C14H20N2NiO8S2 (P-1, no. 2)
functional: r2SCAN+rVV10
mean Bader basin volume (N): 12.0 Å³
mean Bader basin volume (H): 4.3 Å³
mean Bader basin volume (Ni): 8.9 Å³
mean Bader basin volume (C): 9.0 Å³
mean Bader basin volume (O): 16.3 Å³
mean Bader basin volume (S): 24.4 Å³